Computed values

Formula, Space group, Case, experimental value, Functional, Remark, Result
Cu2HgPbS2Te2, Fmm2, on the lattice of Cu2HgGeS2Te2, -, r²SCAN, -, density of states within about 0.2 eV of the Fermi level 0.172 states/eV per atom
PdVTe4, "Cm, monoclinic", -, -, BEEF-vdW, -, density of states within about 0.2 eV of the Fermi level 0.574 states/eV per atom; spin polarisation near the Fermi level 30.75 %; largest spin moment on one atom 1.164 μB
UAsTe, "P4/nmm, tetragonal", +4.5% biaxial strain in the (001) plane, "unstrained UAsTe (UGeTe type, I4/mmm): ordered moment 1.6 μB (for U)", AM05, -, "density of states within about 0.2 eV of the Fermi level 2.926 states/eV per atom; spin polarisation near the Fermi level 88.28 %; largest spin moment on one atom 2.079 μB; energy relative to the unstrained cell 33.28 meV/atom; mean in-plane stress, positive in tension 5.188 GPa"
Sn3Ag2CuY3, "P-62m, hexagonal", on the lattice of Y3CuAg2Al3, -, r²SCAN, -, density of states within about 0.2 eV of the Fermi level 0.517 states/eV per atom
CoCr3, "Pm-3n, cubic", -, -, LDA, -, density of states within about 0.2 eV of the Fermi level 1.655 states/eV per atom; spin polarisation near the Fermi level -3.14 %; largest spin moment on one atom 0.322 μB
Ir2FeHf, "P4/mmm, tetragonal", -, -, PBEsol, -, density of states within about 0.2 eV of the Fermi level 1.008 states/eV per atom; mean Fermi velocity 3.681 10⁵ m/s; spin polarisation near the Fermi level -40.56 %; shear modulus (Hill average) 121.6 GPa; Young's modulus (Hill average) 313.4 GPa; elastic constant C11 349.6 GPa
Pt2TiS2Se4, "P3m1, trigonal", at 0.5 GPa, -, SOGGA, -, density of states within about 0.2 eV of the Fermi level 0.262 states/eV per atom
GaCuMg4, "I422, tetragonal", at 2 GPa, -, r²SCAN, -, density of states within about 0.2 eV of the Fermi level 0.336 states/eV per atom
NiAs-type scandium monotelluride, -, -1.6% uniaxial strain along [11-20], -, LDA, -, density of states within about 0.2 eV of the Fermi level 0.870 states/eV per atom; mean Fermi velocity 2.850 10⁵ m/s
W5Ti4Ta, "P4/mmm, tetragonal", -, -, LDA, -, density of states within about 0.2 eV of the Fermi level 1.357 states/eV per atom
NiNb, "P4/mmm, tetragonal", -, -, r²SCAN, -, density of states within about 0.2 eV of the Fermi level 0.905 states/eV per atom; mean Fermi velocity 4.431 10⁵ m/s
CoAsS, Pmn21, started as Pmn21, -, revTPSS, -, density of states within about 0.2 eV of the Fermi level 0.069 states/eV per atom
Sn3PdPt2LaCa2, "Amm2, orthorhombic", -, -, HSE06, -, density of states within about 0.2 eV of the Fermi level 0.388 states/eV per atom
SmIr3B, Pm-3m, -, -, r²SCAN, -, density of states within about 0.2 eV of the Fermi level 1.634 states/eV per atom; spin polarisation near the Fermi level 69.60 %; largest spin moment on one atom 5.040 μB
elpasolite CoKCs2F6, -, -, -, LDA, -, density of states within about 0.2 eV of the Fermi level 0.827 states/eV per atom; spin polarisation near the Fermi level -99.92 %; largest spin moment on one atom 3.083 μB
SnTiTeS3, -, 2D form, -, r²SCAN, -, density of states within about 0.2 eV of the Fermi level 0.182 states/eV per atom
ZnFe3, "R-3m, rhombohedral", -, -, LDA, -, density of states within about 0.2 eV of the Fermi level 1.290 states/eV per atom; mean Fermi velocity 2.539 10⁵ m/s; largest spin moment on one atom 0.000 μB
Sc2C, P-3m1, -1.5% biaxial strain in the (0001) plane, -, OFR2, -, "density of states within about 0.2 eV of the Fermi level 0.760 states/eV per atom; mean Fermi velocity 2.166 10⁵ m/s; energy relative to the unstrained cell 7.275 meV/atom; mean in-plane stress, positive in tension -4.057 GPa"
indium monobismuthide (InBi), "P4/nmm, tetragonal", +2.4% biaxial strain in the (110) plane, -, r²SCAN, "doubtful: the k-mesh, or the interpolation on it, may be too coarse", density of states within about 0.2 eV of the Fermi level 0.238 states/eV per atom; mean Fermi velocity 5.603 10⁵ m/s
LaHf, Pm-3m, -, -, PBEsol, doubtful, density of states within about 0.2 eV of the Fermi level 1.321 states/eV per atom; mean Fermi velocity 3.113 10⁵ m/s
Bi2SnAgTe4, "P2/m, monoclinic", at 8 GPa, -, LAK, -, density of states within about 0.2 eV of the Fermi level 0.378 states/eV per atom
MgNi2Al, P4/mmm, -, -, LDA, -, density of states within about 0.2 eV of the Fermi level 0.486 states/eV per atom; mean Fermi velocity 5.128 10⁵ m/s
Ca3Cd4In2, C2/m, on the lattice of Ca3Ag4In2, -, r²SCAN, -, density of states within about 0.2 eV of the Fermi level 0.372 states/eV per atom
AgCo7, "Fm-3m, cubic", -, -, r2SCAN+rVV10, -, density of states within about 0.2 eV of the Fermi level 0.934 states/eV per atom; spin polarisation near the Fermi level -68.37 %; largest spin moment on one atom 1.955 μB